Calculated properties

Within HSE, a Ge dangling bond (backed by three O) with added Br near the interface of GeO2 on Ge(001) (3.6 Å into the amorphous GeO2 from interface 2) (remark: one site in one model; shallow levels aren't counted; a lower structure may be missing) is found to have a stable charge across the gap of Ge of 0.00 e.